We ran r²SCAN on ordered Ba₀.₅Sr₀.₅F (space group R3̄m) and found that its interband contribution to ε_2 at 3 eV is 2.5 and its interband contribution to ε_2 at 5 eV is 1.1.
When Y₃GeS₂ (space group P3̄m1) is calculated with r²SCAN, the interband contribution to ε_2 at 3 eV is 6.9 and the interband contribution to ε_2 at 5 eV is 5.8.
When TaSb2 (space group C2/m) is calculated with r²SCAN, the interband contribution to ε_2 at 0.5 eV is 23, the interband contribution to ε_2 at 0.75 eV is 20, the interband contribution to ε_2 at 1 eV is 16, the interband contribution to ε_2 at 1.25 eV is 15, the interband contribution to ε_2 at 1.5 eV is 15 and the interband contribution to ε_2 at 2 eV is 19.
When Zn₁₁Y₃ (space group Immm) is calculated with r²SCAN, the interband contribution to ε_2 at 0.5 eV is 77, the interband contribution to ε_2 at 0.75 eV is 43, the interband contribution to ε_2 at 1 eV is 33, the interband contribution to ε_2 at 1.25 eV is 36, the interband contribution to ε_2 at 1.5 eV is 32 and the interband contribution to ε_2 at 2 eV is 18.
We ran r²SCAN on La2Ir4SnGe3 (space group P-4m2) and found that its interband contribution to ε_2 at 0.5 eV is 27, its interband contribution to ε_2 at 0.75 eV is 35, its interband contribution to ε_2 at 1 eV is 39, its interband contribution to ε_2 at 1.25 eV is 28, its interband contribution to ε_2 at 1.5 eV is 24 and its interband contribution to ε_2 at 2 eV is 15.
We ran r²SCAN on AlNi₃Mg₂ (space group R3̄m) and found that its interband contribution to ε_2 at 3 eV is 9.4 and its interband contribution to ε_2 at 5 eV is 5.8.
When SnRu₂La₆ (space group C2/m) is calculated with r²SCAN, the interband contribution to ε_2 at 3 eV is 16 and the interband contribution to ε_2 at 5 eV is 7.1.
We ran r²SCAN on MoNb₅ (space group Cmmm) and found that its interband contribution to ε_2 at 0.5 eV is 97, its interband contribution to ε_2 at 0.75 eV is 31, its interband contribution to ε_2 at 1 eV is 19, its interband contribution to ε_2 at 1.25 eV is 18, its interband contribution to ε_2 at 1.5 eV is 19 and its interband contribution to ε_2 at 2 eV is 23.
We ran r²SCAN on Mg2Pd8Ag (space group C2/m) and found that its interband contribution to ε_2 at 3 eV is 10 and its interband contribution to ε_2 at 5 eV is 5.2.
We ran r²SCAN on Mg3TiPt12 (space group P4/mmm) and found that its interband contribution to ε_2 at 0.5 eV is 53, its interband contribution to ε_2 at 0.75 eV is 53, its interband contribution to ε_2 at 1 eV is 40, its interband contribution to ε_2 at 1.25 eV is 36, its interband contribution to ε_2 at 1.5 eV is 34 and its interband contribution to ε_2 at 2 eV is 35.
We ran r²SCAN on Au₂PtPd (space group R3m) and found that its interband contribution to ε_2 at 3 eV is 9.3 and its interband contribution to ε_2 at 5 eV is 5.0.
When AlPt₅Y (space group P4/mmm) is calculated with r²SCAN, the interband contribution to ε_2 at 0.5 eV is 18, the interband contribution to ε_2 at 0.75 eV is 26, the interband contribution to ε_2 at 1 eV is 28, the interband contribution to ε_2 at 1.25 eV is 25, the interband contribution to ε_2 at 1.5 eV is 27 and the interband contribution to ε_2 at 2 eV is 22.
We ran r²SCAN on AlPt₅Hf (space group P4/mmm) and found that its interband contribution to ε_2 at 0.5 eV is 10, its interband contribution to ε_2 at 0.75 eV is 9.1, its interband contribution to ε_2 at 1 eV is 14, its interband contribution to ε_2 at 1.25 eV is 14, its interband contribution to ε_2 at 1.5 eV is 17 and its interband contribution to ε_2 at 2 eV is 37.
When Bi₃Sn₃Zr₁₀ (space group P6̄2m) is calculated with r²SCAN, the interband contribution to ε_2 at 3 eV is 11 and the interband contribution to ε_2 at 5 eV is 12.
We ran r²SCAN on Ca2Ir2GaAl (space group Ibam) and found that its interband contribution to ε_2 at 3 eV is 13 and its interband contribution to ε_2 at 5 eV is 4.8.
When In₄MgSr (space group Immm) is calculated with r²SCAN, the interband contribution to ε_2 at 0.5 eV is 25, the interband contribution to ε_2 at 0.75 eV is 27, the interband contribution to ε_2 at 1 eV is 35, the interband contribution to ε_2 at 1.25 eV is 39, the interband contribution to ε_2 at 1.5 eV is 43 and the interband contribution to ε_2 at 2 eV is 31.
When InMgCs₂Sb₂ (space group Ibam) is calculated with r²SCAN+rVV10, the interband contribution to ε_2 at 3 eV is 8.9 and the interband contribution to ε_2 at 5 eV is 6.0.
When YbMn2As2 (space group P-3m1) is calculated with r²SCAN, the interband contribution to ε_2 at 0.5 eV is 14, the interband contribution to ε_2 at 0.75 eV is 11, the interband contribution to ε_2 at 1 eV is 6.5, the interband contribution to ε_2 at 1.25 eV is 5.9, the interband contribution to ε_2 at 1.5 eV is 6.0 and the interband contribution to ε_2 at 2 eV is 6.8.
When Au₁₅AgMg₄ (space group P4/mmm) is calculated with r²SCAN, the interband contribution to ε_2 at 0.5 eV is 62, the interband contribution to ε_2 at 0.75 eV is 30, the interband contribution to ε_2 at 1 eV is 13, the interband contribution to ε_2 at 1.25 eV is 7.0, the interband contribution to ε_2 at 1.5 eV is 4.5 and the interband contribution to ε_2 at 2 eV is 5.2.
When Ga₂Zn₃Sc₃ (space group Cmcm) is calculated with r²SCAN, the interband contribution to ε_2 at 3 eV is 10 and the interband contribution to ε_2 at 5 eV is 10.
We ran r²SCAN+rVV10 on La₅Sb₄S (space group I4/m) and found that its interband contribution to ε_2 at 3 eV is 9.9 and its interband contribution to ε_2 at 5 eV is 8.2.
We ran r²SCAN on Sr2Pt4ZnGe3 (space group P-4m2) and found that its interband contribution to ε_2 at 0.5 eV is 73, its interband contribution to ε_2 at 0.75 eV is 50, its interband contribution to ε_2 at 1 eV is 28, its interband contribution to ε_2 at 1.25 eV is 19, its interband contribution to ε_2 at 1.5 eV is 16 and its interband contribution to ε_2 at 2 eV is 11.
When ScRuGa3 (space group Pm-3m) is calculated with r²SCAN, the interband contribution to ε_2 at 3 eV is 13 and the interband contribution to ε_2 at 5 eV is 11.
We ran r²SCAN on Zr₃Si₂ (space group P4/mbm) and found that its interband contribution to ε_2 at 0.5 eV is 59, its interband contribution to ε_2 at 0.75 eV is 33, its interband contribution to ε_2 at 1 eV is 25, its interband contribution to ε_2 at 1.25 eV is 19, its interband contribution to ε_2 at 1.5 eV is 21 and its interband contribution to ε_2 at 2 eV is 18.